When GaMn3B [Pm-3m] is calculated with r²SCAN, the maximum on-site magnetic moment is 3.03 Bohr magnetons, the saturation magnetization is 1.72 T, the Fermi-level spin polarization magnitude is 16 % and the ferromagnetic stabilization energy relative to the lowest competing magnetic order is 54 meV per magnetic atom.

When MgFe3O10P2 [C2] is calculated with r2SCAN+U, the maximum on-site magnetic moment is 3.96 Bohr magnetons, the saturation magnetization is 0.00 T and the ferromagnetic stabilization energy relative to the lowest competing magnetic order is -66 meV per magnetic atom.